DFT results

HSE06 run on ErTlSe2 (space group R-3m) (remark: without spin-orbit coupling) finished: assured p-type complexity factor at the HSE06 level = 1.2, assured hole DOS mass m_dh calculated with the HSE06 hybrid functional = 0.29 m_0, HSE06 conduction-band complexity factor = 5.3, m_e* (HSE06, lightest direction) = 0.59 m_0, HSE06 electron effective mass along the heaviest direction = 0.95 m_0, HSE06 minimum direct CB1–CB2 splitting near the CBM = 0.10 eV